Computed values

Within HSEsol, ordered Al₀.₅In₀.₂₅Ga₀.₂₅Te₀.₂₅Se₀.₇₅ [Cm] (remark: doubtful: it includes the strain energy of another functional's geometry) is found to have a mixing enthalpy with respect to Cm In₃GaTeSe₃ and Cm Al₃GaTeSe₃ of -6.390 meV atom⁻¹.